Task: estimate the rev-vdW-DF2 result for subsurface interstitial O under the Si-terminated ZrSi2(021) surface (axes c < a < b, the most weakly bound atom of an adsorbed layer of 4.9 O atoms/nm² (3 per cell), with the others left on the surface, most stable site up to 2.58 Å deep).
Answer: O vib. freq. (fixed host, min. of 3 modes) 230 1/cm, vibrational wavenumber of O in the frozen host (intermediate mode of three) 432 1/cm and frequency ν of the stiffest of the three localized O modes with the host held fixed 667 1/cm

Task: estimate the rev-vdW-DF2 result for the transition state for diffusion of O into the Ru/Si-terminated CsCl-type RuSi(110) surface (the most weakly bound atom of an adsorbed layer of 9.6 O atoms/nm² (7 per cell), with the others left on the surface, between its most stable site up to 2.15 Å deep and that 2.15 to 4.3 Å deep) (remark: the layer reconstructs the surface, and other reconstructions may be lower; a whole plane shifted sideways, so it may depend on the slab's size; the saddle leads to a state with another adatom moved).
Answer: lower transverse-mode frequency of oxygen in the rigid-lattice approximation 581 1/cm and frozen-host vibration frequency of the oxygen atom for the harder of its two modes transverse to the path 657 1/cm